Within r2SCAN, the (310) surface plane of GeIrO4 (Cmmm, #65) is found to have a surface energy of 1.61 J/m2.
Within r²SCAN+rVV10, Ba4SnS5 (R-3m) is found to have a net moment of 0.00 μB/atom.